DFT results

With vdW-DF-cx, we obtain for ordered In0.25Ga0.75P (space group P3m1) a calculated minimum vertical band gap of 0.786 eV.
With DFT (PBEsol), we obtain for WC-type ZrSe (remark: without LO-TO splitting) a highest optical phonon frequency at Γ of 240 cm^-1.
With DFT (PBEsol), we obtain for InLuB2O6 (space group R-3) a softest optical mode frequency at q = 0 (negative if unstable) of 119.3 cm^-1, an average ε_∞ of 3.634, an isotropically averaged refractive index n(λ → ∞) of 1.906 and a birefringence Δn (n_e − n_o) of -0.109.
Calculations on AgCuB2S4 (space group I-4) (+2.4% biaxial strain in the (100) plane, other dimensions held) with HSE06 hybrid DFT (remark: without LO-TO splitting) yield a highest optical phonon frequency at Γ of 646 cm^-1.